We ran PBEsol+D3(BJ) on monoclinic SnGaF5 [C2/c, monoclinic] and found that its theoretical Eg^dir is 3.598 eV.